First-principles data

Q: What does GGA-PBE give for the neutral v_Sb defect (site 1 of 2) in Ga2AsSb in R3m (32 atoms/cell)?
A: The N(E) within ~0.4 eV of EF is 0.131 states/eV per atom.

Task: estimate the DFT-LDA result for RbFeMo2O8(10-10) in P-3m1 (film 4.9 angstroms in thickness).
Answer: electron work function 5.0 eV

Task: estimate the r2SCAN meta-GGA result for the neutral v_Si defect (site 2 of 5) in Co3Ni2Si10 in C2/m (45 atoms/cell).
Answer: average outward movement of the atoms coordinating the defect site -0.016 Å and maximum change in position of a host atom 0.112 Å

Q: What does GGA-PBE give for ZrSnSi2O8 in Cm?
A: The conduction-band effective mass is 1.06 m₀.

Task: estimate the DFT-LDA result for In substituting for Pb in galena (PbS) in Fm-3m (1 in 16) (remark: doubtful: it includes the strain energy of another functional's geometry).
Answer: substitution energy 0.5 eV

Q: What does GGA-PBEsol give for Li2PdO2(010) in Immm (film 7.6 angstroms in thickness)?
A: The valence band maximum below the vacuum level is 4.0 eV.

Q: What does r2SCAN+D3(BJ) give for a sheet of WMoS2Te2 in Cm (1 layer)?
A: The CBM depth below vacuum is 4.0 eV.

Task: estimate the optB88-vdW result for ZnSiN2 in P3m1.
Answer: mean atomic volume 11 Å³/atom